Calculated properties

Compound, Symmetry, System, Functional, Remark, Isotropic ⁸⁷Sr hyperfine coupling constant [MHz], Dipolar hyperfine coupling constant T of ⁸⁷Sr (A∥ = a_iso + 2T) [MHz]
hexagonal lanthanum oxide, "P-3m1, no. 164", "strontium–yttrium defect pair (Sr_{La}–Y_{La}), charge 0, spin 1/2, about C1 symmetry, nucleus: Sr with 7 O at 2.42 to 2.88 Å, part of the defect, 2.72 Å from the atom with the most spin", HSE06, "a lower, rearranged state exists; the isotropic part lacks core polarization", 6.86, 0.41